First-principles data

Compound, Symmetry, Theory, Result
YPt2Si, Cmcm, r²SCAN, atomic volume 18 Å³/atom
lutetium hafnate (Lu2Hf2O7), "P1, triclinic", HSE06, net magnetic moment μ 0.0 μB per atom
C2NCl3, "R3m, rhombohedral", r²SCAN+D4, net magnetic moment μ 0.0 μB per atom
Ba2FeTiO6, I4/mmm, GGA-PBE, maximum magnetic moment on an individual atom 2.77 μ_B; μ_0M_s 0.00 T; energy of the lowest non-ferromagnetic order relative to the ferromagnetic state -20.7 meV per magnetic atom
CeNiAs, P-6m2, r²SCAN, maximum magnetic moment on an individual atom 0.88 μ_B; μ_0M_s 0.20 T; Fermi-level spin polarization magnitude 90 %
KMgI3, "P63/m, hexagonal", r²SCAN+rVV10, net magnetic moment μ 0.0 μB per atom
K2Si3Cl14, "Pm, monoclinic", r²SCAN+rVV10, atomic volume 31 Å³/atom
Ca2Mn2NiSb4, P4mm, GGA-PBE, density 5.83 g/cc; formation energy with respect to competing phases 42 meV atom⁻¹; atomisation energy per atom 3.45 eV atom⁻¹; total DOS at the Fermi energy 0.48 per eV per atom
NaMnSb, "P4/nmm, tetragonal", HSE06, E_form -0.5 eV atom⁻¹
Cs2HgSnS4, "Fddd, orthorhombic", r²SCAN+rVV10, atomic volume 33 Å³/atom
La5NiPb3, "P63/mcm, hexagonal", r²SCAN, net magnetic moment μ 0.1 μB per atom
SrPaTaO6, "P-6c2, hexagonal", r²SCAN, E_form -3.5 eV atom⁻¹
Ce2CdN2Te2, P42/nmc, HSE06, theoretical electronic band gap 1.4 eV
GeB4O8, Ccce, r²SCAN+rVV10, density 2.44 g/cc; atomisation energy per atom 6.34 eV atom⁻¹
K2Pb2S3, "P21/m, monoclinic", GGA-PBEsol, density 4.21 g/cc
Ba4MnTaO8, Cmmm, r²SCAN+U, density 6.82 g/cc; formation energy with respect to competing phases -31 meV atom⁻¹